crystal; space group; system; functional; result
tetragonal Hg3SnSe4; I-42m; -1% axial strain in the [100] direction; PBEsol; "energy relative to the unstrained cell 0.118 meV/atom; uniaxial stress, positive in tension -0.113 GPa"
orthorhombic NbZr3HfN5; Imm2; +2.25% [001]/[010] shear strain; PET-OMat-S (machine-learned potential); "energy relative to the unstrained cell 1.506 meV/atom; shear stress 1.822 GPa"